## ordered Sn$_{0.5}$Ge$_{3.5}$C (space group I-4m2, tetragonal)
DFT-r2SCAN results
ΔH$_{f}$: 0.55 eV/atom

## MgBe2Se3 (space group Cc)
DFT-PBEsol results
reciprocal of the direction-averaged inverse hole effective mass: 0.454 m_e
Hill shear modulus: 32.61 GPa
aggregate Young's modulus Y (VRH): 84.03 GPa
isotropic Poisson ratio (VRH): 0.288
speed of sound (longitudinal, polycrystalline): 5.273 km s⁻¹
transverse elastic wave velocity in the polycrystal: 2.875 km s⁻¹